{"formula": "Ga1 In1 N1 Sb1", "sg": "Pm", "case": "at the lattice parameters of InGaNAs", "xc": "PBEsol", "frequency of the lowest Γ-point optical mode (negative values denote imaginary frequencies) [1/cm]": 31.79}
{"formula": "In1 Pd2 Sr1", "sg": "P6_3/mmc", "case": "+1% strain along [11-20], no Poisson relaxation", "xc": "r²SCAN", "frequency of the lowest Γ-point optical mode (negative values denote imaginary frequencies) [1/cm]": 35.75}
{"formula": "LaSn2Sb", "sg": "P4/mmm", "xc": "PBEsol", "frequency of the lowest Γ-point optical mode (negative values denote imaginary frequencies) [1/cm]": 63.02}
{"formula": "Cd2 Ge1 P4 Sn1", "sg": "I-4", "case": "+3.6% (100) biaxial strain", "xc": "HSE06", "frequency of the lowest Γ-point optical mode (negative values denote imaginary frequencies) [1/cm]": 65.26}
{"formula": "Ca2 O4 Si1", "sg": "C2/c", "xc": "PBEsol", "frequency of the lowest Γ-point optical mode (negative values denote imaginary frequencies) [1/cm]": 94.33, "⟨ε∞⟩": 3.121, "directionally averaged long-wavelength refractive index": 1.767, "lab value": "Ca2 O4 Si1 (β (larnite), P21/c): refractive index = 1.715 (at 589 nm)"}
{"formula": "Al1 S6 Sc1 Y2", "sg": "R3", "xc": "PBEsol", "frequency of the lowest Γ-point optical mode (negative values denote imaginary frequencies) [1/cm]": 95.27, "⟨ε∞⟩": 7.521, "directionally averaged long-wavelength refractive index": 2.743, "refractive index difference ne − no": 0.005}
{"formula": "MgScAgNi", "sg": "F-43m", "case": "on the lattice of MgScPdNi", "xc": "r²SCAN", "frequency of the lowest Γ-point optical mode (negative values denote imaginary frequencies) [1/cm]": 115.5}
{"formula": "As3 Ga5 N2", "sg": "R3m", "xc": "PBEsol", "frequency of the lowest Γ-point optical mode (negative values denote imaginary frequencies) [1/cm]": 44.45}
{"formula": "Br1 I1 S2 Y2", "sg": "Pmm2", "case": "at the lattice parameters of Sc2S2BrI", "xc": "rVV10", "frequency of the lowest Γ-point optical mode (negative values denote imaginary frequencies) [1/cm]": 35.09}
{"formula": "Ir1 Mo1 Rh1 V1", "sg": "Pmmm", "xc": "HSE06", "frequency of the lowest Γ-point optical mode (negative values denote imaginary frequencies) [1/cm]": 113.7}
{"formula": "Hg3 Mo1 N4", "sg": "Pmn2_1", "xc": "r²SCAN", "frequency of the lowest Γ-point optical mode (negative values denote imaginary frequencies) [1/cm]": 14.35}
{"formula": "Nb4 Ta3", "sg": "I4/mmm", "case": "-0.8% (001) biaxial strain", "xc": "PET-OMAD-S (machine-learned potential)", "frequency of the lowest Γ-point optical mode (negative values denote imaginary frequencies) [1/cm]": 38.31}
{"formula": "In4BSb5", "sg": "R3m", "xc": "r²SCAN", "frequency of the lowest Γ-point optical mode (negative values denote imaginary frequencies) [1/cm]": 26.58}
{"formula": "Cd3 S3 Te1 Zn1", "sg": "Pm", "case": "-1% (010) biaxial strain", "xc": "MACE-MPA-0+D3(BJ) (machine-learned potential)", "frequency of the lowest Γ-point optical mode (negative values denote imaginary frequencies) [1/cm]": 35.77}
{"formula": "Ge1 O7 Sc2 Si1", "sg": "Cm", "case": "-1.5% (001) biaxial strain", "xc": "PBEsol", "frequency of the lowest Γ-point optical mode (negative values denote imaginary frequencies) [1/cm]": 120.1, "⟨ε∞⟩": 3.740, "directionally averaged long-wavelength refractive index": 1.934}
{"formula": "Fe1 In1 Rh2", "sg": "Fm-3m", "xc": "PBEsol", "frequency of the lowest Γ-point optical mode (negative values denote imaginary frequencies) [1/cm]": 152.2}
{"formula": "Co1 Ga1 Mn2", "sg": "F-43m", "xc": "HSE06", "remark": "doubtful: the run may have ended in a false, metastable or unconverged electronic or spin state", "frequency of the lowest Γ-point optical mode (negative values denote imaginary frequencies) [1/cm]": 142.6}
{"formula": "O2 Si1", "sg": "C2", "case": "uniaxial strain ∥ [100]: +0.75%", "xc": "r²SCAN", "frequency of the lowest Γ-point optical mode (negative values denote imaginary frequencies) [1/cm]": 51.19, "⟨ε∞⟩": 1.975, "directionally averaged long-wavelength refractive index": 1.405, "lab value": "unstrained O2 Si1 (amorphous): electronic permittivity = 2.15 (high-frequency dielectric constant); unstrained O2 Si1 (quartz, P3121): refractive index = 1.544 (at 589 nm, birefringent)"}
{"formula": "Li2ZnGeS4", "sg": "I-42m", "case": "on the lattice of Li2ZnGeSe4", "xc": "r²SCAN", "frequency of the lowest Γ-point optical mode (negative values denote imaginary frequencies) [1/cm]": 106.5, "⟨ε∞⟩": 4.478, "directionally averaged long-wavelength refractive index": 2.116, "refractive index difference ne − no": -0.180}
{"formula": "Mg2 Sc2 Zr1", "sg": "I4/mmm", "xc": "PBEsol", "frequency of the lowest Γ-point optical mode (negative values denote imaginary frequencies) [1/cm]": 119.8, "phonon-induced electrical resistivity parallel to the basal plane at room temperature [μΩ·cm]": 27.16, "e-ph resistivity at room temperature (I ∥ c) [μΩ·cm]": 78.18, "total EPC strength λ": 0.439, "electron MFP at room temperature [nm]": 5.677}
{"formula": "K2 Na2 Te4 Ti1", "sg": "C222", "xc": "PBEsol", "frequency of the lowest Γ-point optical mode (negative values denote imaginary frequencies) [1/cm]": -25.53}
{"formula": "C1 O2", "sg": "R-3m", "case": "at 3 GPa", "xc": "MACE-MPA-0+D3(BJ) (machine-learned potential)", "frequency of the lowest Γ-point optical mode (negative values denote imaginary frequencies) [1/cm]": 185.2}
{"formula": "Nb4 Pt1", "sg": "R-3m", "xc": "PET-OMat-S (machine-learned potential)", "frequency of the lowest Γ-point optical mode (negative values denote imaginary frequencies) [1/cm]": 104.4}
{"formula": "Cu1 Ir1 Zr1", "sg": "Cmcm", "case": "at 10 GPa", "xc": "r²SCAN", "frequency of the lowest Γ-point optical mode (negative values denote imaginary frequencies) [1/cm]": 97.24}